Within rev-vdW-DF2, free-standing InSe monolayer with Zn at the In site (remark: not checked against measurements) is found to have a formation energy when neutral (from hcp Zn and solid In) of 0.72 eV.
Within r2SCAN+rVV10, Re_Mo defect in a free-standing 2H-MoSe₂ monolayer (remark: not checked against measurements) is found to have a zero-charge defect formation energy, elemental metal reservoirs hcp Re and bcc Mo of 1.87 eV.